{"compound": "NbWSi4", "space_group": "F222", "method": "DFT-PBE", "remark": "doubtful: it includes the strain energy of another functional's geometry", "formation energy [eV per atom]": -0.36}
{"compound": "PtInAl", "space_group": "F-43m", "system": "biaxial ε_∥ = +2.4%, (001) plane", "method": "DFT-PBEsol", "remark": "without LO-TO splitting", "ω_max(Γ) [cm-1]": 237}
{"compound": "MgCd3S4", "space_group": "Amm2", "method": "DFT-PBE", "longest Mg bond length in the first coordination shell [Å]": 2.489}
{"compound": "CdHgS2", "space_group": "P3m1", "method": "B3LYP", "theoretical E_g [eV]": 1.36}
{"compound": "MgZn4S3Se2", "space_group": "R3m", "method": "PET-MAD-S 1.6+D3(BJ) (machine-learned potential)", "bulk elastic modulus [GPa]": 68}
{"compound": "zinc arsenide (Zn3As2)", "space_group": "Pn-3m", "system": "pressurized to 6 GPa", "method": "DFT-PBE", "remark": "doubtful", "density of states within about 0.2 eV of the Fermi energy [states/eV per atom]": 0.146}
{"compound": "MgZn3S4", "space_group": "Cm", "method": "DFT-PBE", "harmonic mean of the directional hole effective masses [m_0]": 0.520}
{"compound": "InGaSe2", "space_group": "I222", "system": "+1.2% biaxial strain in the (001) plane", "method": "DFT-PBEsol", "theoretical E_g [eV]": 0.00}